formula; symmetry; system; theory; remark; result
FeMn₄; I4/m, tetragonal; -; DFT (LDA); "not the ground state; doubtful"; formation energy from the elements 0.01 eV/atom
hexagonal Mg₃BN₃; -; -0.75% (0001) biaxial strain; rVV10; without LO-TO splitting; maximum zone-center phonon frequency (no LO-TO splitting) 1796 cm^-1